Calculated properties

## F-terminated amorphous Al<sub>2</sub>O<sub>3</sub> (7.2 F nm⁻²), reaction Ru(PhEt)(Et-chd) → Ru(PhEt)* + Et-chd (Ru(PhEt)(Et-chd) = (1-ethyl-1,4-cyclohexadiene)(ethylbenzene)ruthenium), A = 1.11 nm² per cell
r2SCAN+rVV10 results
remark: this method missed its lab check on barriers; a higher saddle may lie on the way; a lower path may exist; crowded by its periodic images; one patch of a glass that a learned potential made; the saddle may be that of another motion; the slab has a lower form
activation barrier (from the adsorbed state): 2.31 eV
transition-state energy (relative to the separated reactants): 0.85 eV

## hydroxylated monoclinic ZrO2(-111), with 4.5 bridging OH per nm², carrying the product of Ru(acac)2(CO)2 → Ru(acac)(CO)2* + acac*, reaction Ru(acac)(CO)2* + H2 → RuH(CO)2* + Hacac, 1.33 nm² cell
r2SCAN+rVV10 results
remark: not checked against measurements; a higher saddle may lie on the way; the precursor's own reaction is doubtful
activation barrier (from the adsorbed state): 1.34 eV
transition-state energy (relative to the separated reactants): 1.26 eV

## amorphous SiO2 with 4.1 F per nm², reaction Mo(PhEt)2 → Mo(PhEt)* + PhEt (Mo(PhEt)2 = bis(ethylbenzene)molybdenum), 1.45 nm² cell
r2SCAN+rVV10 results
remark: this method missed its lab check on barriers; a lower path may exist; one patch of a glass that a learned potential made; the products lie above the transition state; the slab has a lower form
activation barrier (from the adsorbed state): 2.06 eV

## amorphous WO<sub>3</sub> slab with a surface OH density of 4.1 per nm², modeling the native oxide on tungsten, reaction C6H11* + H2 → C6H12 + H* at a full inhibitor layer of 3-hexyne (bound by hexyne + H* → C6H11*; 2.7 per nm²), A = 1.46 nm² per cell
HSE06-D3(BJ)//r2SCAN+rVV10 results
remark: r2SCAN+rVV10 missed its lab check on layers' densities and losses; an approximate top, which may be no true saddle; one patch of a glass that a learned potential made
activation barrier (from the adsorbed state): 2.75 eV
transition-state energy (relative to the separated reactants): 2.71 eV